* wurtzite Al0.67Sc0.33N alloyed with Hf at 4.17% of the metal sites and C at 4.17% of the non-metal sites, fully relaxed, single Al30Sc16Hf2C2N46 SQS: r2SCAN meta-GGA static dielectric constant in the c-plane, strain-clamped 9.89, static dielectric constant parallel to c at constant strain, ε∥^S 14.90
* Zr-substituted wurtzite GaN (cation-site fraction 12.5%) with compensating cation vacancies (cation-site fraction 4.17%), fully relaxed, single Ga40Zr6N48 SQS: DFT (PBEsol) (remark: not checked against measurements) static dielectric constant in the c-plane, strain-clamped 11.05, static dielectric constant parallel to c at constant strain, ε∥^S 15.73
* wurtzite Al0.75Sc0.25N alloyed with Zn and Hf at 2.08% and 2.08% of the cation sites, respectively, fully relaxed, single Al34Sc12HfZnN48 SQS: HSE06 hybrid DFT static dielectric constant in the c-plane, strain-clamped 9.08, static dielectric constant parallel to c at constant strain, ε∥^S 12.13
* wurtzite GaN doped with 8.33% B on the cation sites, (0001) film, biaxial strain ε = -3%, one quasi-random cation arrangement in a Ga44B4N48 cell: r²SCAN+rVV10 (remark: not checked against measurements) static dielectric constant in the c-plane, strain-clamped 8.95, static dielectric constant parallel to c at constant strain, ε∥^S 10.88
* wurtzite GaN alloyed with Be and Si at 16.7% and 16.7% of the cation sites, respectively, fully relaxed, single Ga32Be8Si8N48 SQS: DFT-LDA (remark: not checked against measurements) static dielectric constant in the c-plane, strain-clamped 10.05, static dielectric constant parallel to c at constant strain, ε∥^S 10.96
* wurtzite Al0.83Sc0.17N doped with 12.5% Y on the cation sites, fully relaxed, single Al34Sc8Y6N48 SQS: DFT (PBEsol) static dielectric constant in the c-plane, strain-clamped 10.14, static dielectric constant parallel to c at constant strain, ε∥^S 13.69
* wurtzite Al0.75Sc0.25N with B on 2.08% of the cation sites, stress-free, one quasi-random Al35Sc12BN48 cell: r²SCAN+rVV10 static dielectric constant in the c-plane, strain-clamped 9.27, static dielectric constant parallel to c at constant strain, ε∥^S 12.23
* wurtzite Al0.67Sc0.33N doped with 8.33% La on the cation sites, (0001) film, biaxial strain ε = +1%, one quasi-random cation arrangement in an Al28Sc16La4N48 cell: DFT (PBEsol) (remark: not checked against measurements) static dielectric constant in the c-plane, strain-clamped 11.98, static dielectric constant parallel to c at constant strain, ε∥^S 16.95
* wurtzite AlN alloyed with Li and Si at 4.17% and 8.33% of the cation sites, respectively, fully relaxed, single Al42Si4Li2N48 SQS: DFT-LDA static dielectric constant in the c-plane, strain-clamped 8.22, static dielectric constant parallel to c at constant strain, ε∥^S 9.75
* wurtzite GaN alloyed with Mg and Ta at 25% and 12.5% of the cation sites, respectively, fully relaxed, single Ga30Mg12Ta6N48 SQS: HSE06 hybrid DFT (remark: not checked against measurements) static dielectric constant in the c-plane, strain-clamped 10.06, static dielectric constant parallel to c at constant strain, ε∥^S 11.79
* wurtzite AlN doped with 33.3% La on the cation sites, (0001) film, biaxial strain ε = +1%, one quasi-random cation arrangement in an Al32La16N48 cell: r2SCAN meta-GGA (remark: not checked against measurements) static dielectric constant in the c-plane, strain-clamped 16.19, static dielectric constant parallel to c at constant strain, ε∥^S 18.50
* wurtzite Al0.75Sc0.25N alloyed with Zn and Hf at 8.33% and 8.33% of the cation sites, respectively, fully relaxed, single Al28Sc12Hf4Zn4N48 SQS: DFT-LDA static dielectric constant in the c-plane, strain-clamped 10.17, static dielectric constant parallel to c at constant strain, ε∥^S 14.85
* wurtzite AlN alloyed with Mg and Hf at 8.33% and 8.33% of the cation sites, respectively, (0001) film, biaxial strain ε = +1%, one quasi-random cation arrangement in an Al40Mg4Hf4N48 cell: r2SCAN meta-GGA (remark: not checked against measurements) static dielectric constant in the c-plane, strain-clamped 8.50, static dielectric constant parallel to c at constant strain, ε∥^S 11.13
* wurtzite AlN alloyed with Mg and Ta at 4.17% and 2.08% of the cation sites, respectively, fully relaxed, single Al45Mg2TaN48 SQS: r2SCAN meta-GGA static dielectric constant in the c-plane, strain-clamped 7.99, static dielectric constant parallel to c at constant strain, ε∥^S 9.61
* wurtzite AlN with Ca on 4.17% of the cation sites and Ti on 4.17% of the cation sites, stress-free, one quasi-random Al44Ca2Ti2N48 cell: r2SCAN meta-GGA static dielectric constant in the c-plane, strain-clamped 8.33, static dielectric constant parallel to c at constant strain, ε∥^S 10.08
* wurtzite AlN alloyed with Mg and Hf at 4.17% and 4.17% of the cation sites, respectively, fully relaxed, single Al44Mg2Hf2N48 SQS: r²SCAN+rVV10 static dielectric constant in the c-plane, strain-clamped 8.00, static dielectric constant parallel to c at constant strain, ε∥^S 9.76